First-principles data

formula  space group  method  remark  arithmetic mean of the Voigt and Reuss shear moduli [GPa]  modulus of elasticity (Hill average) [GPa]  highest Gamma-point phonon wavenumber of the calculated cell [cm-1]  enthalpy of mixing ΔH_mix from the P-4m2 end members InBAs2 and InBP2 [meV atom⁻¹]  Poisson's ratio νH in the Hill approximation  HV (empirical estimate) [GPa]
In2B2AsP3  Fmm2  MACE-MPA-0 (machine-learned potential)  doubtful: it relaxed to a cell whose proportions differ from the given one's by over 8%  21.66  59.20  461.0  -11.42  0.367  3.270